{"formula": "TiBr → Ti + Br (gas phase)", "xc": "B2GP-PLYP-D3(BJ)//ωB97X-D3(BJ)", "remark": "not checked against measurements; includes a large, rough spin-orbit shift; a ground state's spin is unsure", "D_0 [eV]": 3.66}
{"formula": "gas-phase dissociative electron attachment e⁻ + SiH2Me2 → SiH2Me⁻ + CH3", "xc": "CCSD(T)//ωB97X-D3(BJ)", "remark": "not checked against measurements", "0 K thermochemical threshold energy [eV]": 2.69}
{"formula": "1T-ZrSe2 (monolayer, free-standing), defect: Al adatom", "xc": "dielectric-dependent range-separated hybrid r2SCAN", "remark": "a shallow level, mostly set by the cell's size; depends on the cell's size; such values missed their lab check", "donor level (+/0) above Ev [eV]": 1.28, "donor level (+/0) below Ec [eV]": 0.54, "(+1/0) transition level referenced to vacuum [eV]": -5.22}
{"formula": "the gas-phase dissociation ZnMe2(py)⁻ → ZnMe(py)⁻ (as loosely held pieces) + CH3", "case": "py: pyridine", "xc": "ωB97M-V//ωB97X-D3(BJ)", "remark": "not checked against measurements", "dissociation energy (T = 0 K) [eV]": 2.83}
{"formula": "the reaction SiH2I2* → SiH2I* + I* on Si-terminated PtSi(011) (axes b < a < c) precovered with 6.3 Cl per nm²", "case": "1.58 nm² cell", "xc": "rev-vdW-DF2", "remark": "not checked against measurements; the surface itself rearranges", "ΔE_rxn (species adsorbed separately) [eV]": 0.28}
{"formula": "ruthenium monosilicide (RuSi)", "sg": "#221", "case": "germanium replacing silicon", "xc": "GGA-PBEsol", "remark": "not checked against measurements", "defect formation energy relative to the lowest-energy Ge site at the Ru-rich limit where a native defect becomes spontaneous [eV]": 0.00, "defect formation energy relative to the lowest-energy Ge site at the Si-rich limit where a native defect becomes spontaneous [eV]": 0.00, "defect formation energy relative to the lowest-energy Ge site, with chemical potentials halfway between their extremes [eV]": 0.00}
{"formula": "3C-silicon carbide", "case": "cadmium replacing silicon, charge state +1, 3 unpaired electrons, free-carrier scattering neglected, defect concentration 1 × 10²⁰ cm⁻³, T = 300 K, RTA", "xc": "r2SCAN + T-matrix and Boltzmann transport", "remark": "this method missed its lab check on dopants that give free carriers; the defect's scattering is probably a little low; leaves out scattering by the defect's spin or reorientation; may not be converged in the phonon mesh", "vibrational frequency below which modes carry 50% of the phonon heat flux [THz]": 2.6, "MFP below which phonons contribute 50% of the lattice thermal conductivity [nm]": 600}
{"formula": "polar orthorhombic ZrO2 (space group 29) with a cation-site Si fraction of 6.25%", "case": "εxx = εyy = 0% referred to the polar phase's (001) plane, this phase's own lowest-energy orientation, one SQS realization, Zr30Si2O64", "xc": "r2SCAN+rVV10", "CN_eff(Si)": 4.8, "average bond length of Si [Å]": 1.733, "CN_eff(Zr)": 6.4, "average bond length of Zr [Å]": 2.131, "CN_eff(O)": 3.0, "average bond length of O [Å]": 2.082}
{"formula": "amorphous InGaZnO4 of low density (5.53 g/cm³)", "case": "O atom (neighbours Ga at 1.82 Å (which has 4 O), In at 2.07 Å (4 O), In at 2.20 Å (5 O); 2.48 Å from the defect) at interstitial H (charge -1; as H on metal; nearest metals In at 2.0 Å, In at 2.0 Å, Zn at 2.4 Å, Zn at 2.9 Å and In at 3.1 Å)", "xc": "LAK ΔSCF on r2SCAN geometries", "remark": "not checked against measurements; a learned potential made the glass; usually not the lowest form at this charge; without the cell's charged background, about 0.2 eV higher per unit of positive charge", "O 1s chemical shift in binding energy, referenced to the average of all O sites in the defect-free film [eV]": -0.40}
{"formula": "Al(111) with 0.9 Br per nm² on its terrace", "case": "etch step *AlBr2 + *Br → AlBr3(g) (the Al is an adatom, and takes Br from the terrace), 1.10 nm² cell", "xc": "r2SCAN+rVV10", "vibrational zero-point correction to ΔE‡, relative to the first structure on the path [eV]": -0.01, "zero-point contribution to ΔE_rxn to the separated products [eV]": 0.01}
{"formula": "hydroxylated m-ZrO2(-111), OH_br density = 4.5 nm⁻² (br = bridging)", "case": "reaction O-Hf(NMe2)3* + H2O → O-Hf(NMe2)2(OH)* + HNMe2 (co-reactant's ligand exchange; following O-H* + Hf(NMe2)4 → O-Hf(NMe2)3* + HNMe2; the grafted Hf is bonded to two O of the surface), 1.33 nm² supercell", "xc": "transition-state theory on rev-vdW-DF2//r2SCAN+rVV10", "remark": "r2SCAN+rVV10 missed its lab check on barriers; the barrier may be largely the molecule's release from another site", "log10 of the rate constant in s⁻¹ from the adsorbed state at 400 °C": 4.3}
{"formula": "slab model of the orthorhombic Pca21 HfO2 (001) surface (free-standing, 6 cation layers)", "case": "slab at -1.5% equibiaxial strain, polar axis along [001], coverage of 1 OH⁻ (positive face) and 1 H⁺ (negative face) per 25 Å²", "xc": "one-shot HSE06 on r2SCAN+rVV10 orbitals and geometries", "remark": "not checked against measurements", "surface energy (mean of both faces, relative to the equally strained crystal and free H2O at 0 K) [J m-2]": 1.29, "energy relative to the bulk monoclinic (P21/c) phase without strain and free H2O at 0 K [meV per cation]": 439.5, "energy of the equally strained parent crystal relative to the unstrained bulk monoclinic (P21/c) phase [meV per cation]": 98.1}
{"formula": "bare Ru(0001) surface versus a methylated amorphous SiO2 surface used to model SiOCH, with 2.8 Si-CH3 and 1.4 OH per nm²", "case": "initial uptake of tricarbonyl(2,3-dimethylbutadiene)ruthenium after the inhibitor aniline (100 Pa; a layer with a one-molecule gap in each cell wherever it stays), precursor pressure of 10 Pa", "xc": "transition-state theory on rev-vdW-DF2//r2SCAN+rVV10 (no better than guessing on published processes)", "remark": "this method missed its lab check on sticking probabilities; first steps on ideal surfaces, not a film's selectivity; one patch of a glass that a learned potential made; the slab may have a lower form; this approach missed its lab check on selectivity; uptake on Ru(0001) may be too high; uptake on SiOCH is rough", "log10 of the uptake rate ratio of Ru(0001) to SiOCH at 150 °C": 14.3}
{"formula": "non-crystalline In–Ga–Zn oxide with [In]:[Ga]:[Zn] = 5:1:6", "case": "O atom (bonded to 2 In and 1 Zn; 3.83 Å from the defect) at interstitial H (charge +1; as a hydroxyl; nearest metals Zn at 2.3 Å, In at 2.4 Å, In at 2.5 Å, Zn at 2.6 Å and In at 3.0 Å)", "xc": "HSE06 on r2SCAN geometries", "remark": "such values missed their lab check; a learned potential made the glass", "C_Q(¹⁷O) [MHz]": 5.28}
{"formula": "α-cristobalite SiO2(101) at a single-silanol coverage of 4.9 groups/nm²", "case": "etch step (*O)TiF3 + HF(g) + H2O(g) → *OH + H2O(g) + TiF4(g) (HF breaking the last Ti-O back bond, with H2O as the proton's relay; once the site has reacted with 2 HF; Ti in place of the reacting Si atom; the site also has a dative bond to *OH), cell area 1.63 nm²", "xc": "HSE06-D3(BJ)//r2SCAN+rVV10", "remark": "r2SCAN+rVV10 missed its lab check on barriers; a higher saddle may lie on the way; the saddle covers only a later part of the step", "activation barrier (from an intermediate) [eV]": 0.62, "E(TS) − E(separated reactants) [eV]": -0.63, "ΔE_overall (maximum of later-state minus earlier-state energy, incl. desorption) [eV]": 1.79}
{"formula": "non-crystalline In–Ga–Zn oxide with [In]:[Ga]:[Zn] = 1:4:1", "case": "Ga atom (bonded to 5 O; to 6 O without the defect; 2.27 Å from the defect) at an O vacancy (charge +2; the missing O was bonded to 1 In and 2 Ga; nearest metals Ga at 2.1 Å, Ga at 2.3 Å, Ga at 2.5 Å, In at 2.9 Å and Ga at 2.9 Å)", "xc": "r2SCAN meta-GGA", "remark": "not checked against measurements; a learned potential made the glass; without the cell's charged background, about 0.2 eV higher per unit of positive charge; with the core hole its sign may differ", "initial-state Ga 1s core-level binding energy shift relative to the Ga average in the defect-free film [eV]": -0.02, "initial-state ΔBE(Ga 1s) vs. the same atom without the defect [eV]": 0.48}
{"formula": "gaseous WCp2H", "case": "name: bis(cyclopentadienyl)hydridotungsten", "xc": "ωB97M-V//ωB97X-D3(BJ)", "remark": "not checked against measurements", "vertical ionisation energy (VIE) [eV]": 5.99, "adiabatic ionization potential [eV]": 5.86, "vertical first electron affinity [eV]": 0.33, "adiabatic electron affinity EA_ad [eV]": 0.50, "anion VDE [eV]": 0.56}
{"formula": "CHCHCC(ads) → C2H2(ads) + C2(ads) on mixed-terminated (Al/Rh) RhAl(110)", "xc": "optB88-vdW//rev-vdW-DF2", "remark": "the same calculation in rev-vdW-DF2 missed its lab check", "reaction barrier measured from the adsorbed reactant [eV]": 1.48}
{"formula": "Mo at the Rh Σ3 (112)[1-10] symmetric tilt GB (fcc)", "case": "most energetically favourable site, 1 impurity atom per 0.71 nm²", "xc": "r2SCAN meta-GGA", "smallest Mo-Rh spacing around the Mo solute [Å]": 2.56, "Bader partial charge of the Mo impurity atom [e]": 1.06, "Voronoi volume of the Mo solute [Å^3]": 13.7}
{"formula": "AlCl3 adsorbate on a clean GaN(10-10) substrate", "case": "non-dissociative adsorption, θ = 1.01 nm⁻²", "xc": "HSE06-D3//r2SCAN+rVV10", "remark": "not checked against measurements; at best metastable, as a reacted form is lower in r2SCAN+rVV10", "adsorption energy relative to ½ Al2Cl6 [eV]": -3.04}
{"formula": "trivalent silicon defect bonded to three Si atoms near the interface of HfO2/SiO2 on Si(001)", "case": "0.6 Å into the Si from interface 4, the lower (001) face of Si against SiO2, total charge 0, reaction: Si-H + H2O → Si-OH + H2", "xc": "RPBE", "remark": "one path at one site in one model; an end point may not be fully relaxed; the products have a lower arrangement; not checked against measurements", "reverse activation energy [eV]": 1.55}
{"formula": "RuAl(110) surface carrying 8.0 adsorbed chlorine atoms per nm², with no adsorbates beforehand", "case": "reaction HCl(g) → Cl(surface) + 1/2 H2(g), 1.00 nm² supercell", "xc": "RPBE//r2SCAN+rVV10", "remark": "r2SCAN+rVV10 missed its lab check; r2SCAN+rVV10's magnetism here may be an artefact", "integral reaction energy at this coverage, averaged from zero coverage [eV]": -0.79}
{"formula": "Si2H6 on Si-terminated CoSi2(111)", "xc": "rev-vdW-DF2", "remark": "this method missed its lab check; an adsorbed state has a lower form, perhaps behind a barrier", "adsorption energy (negative values indicate binding) [eV]": -0.35, "ΔE_form (ref. SiH4(g) and H2(g)) [eV]": -0.24}
{"formula": "non-crystalline Al2O3 with 7.2 surface OH groups per square nanometer", "case": "reaction C3H9OSi* + H* → C3H10OSi at a full inhibitor layer of hexamethyldisilazane (bound by SiMe3(NHSiMe3) + H* → SiC3H9* + SiC3H11N; 2.7 per nm²), surface cell area 1.11 nm²", "xc": "HSE06-D3(BJ)//r2SCAN+rVV10", "remark": "r2SCAN+rVV10 missed its lab check on layers' densities and losses; one patch of a glass that a learned potential made; the slab has a lower form", "activation energy [eV]": 0.49, "reaction energy excluding product desorption [eV]": 0.35, "energy change of reaction, with the gaseous product released from the surface [eV]": 1.53, "desorption energy of the gaseous by-product [eV]": 1.18}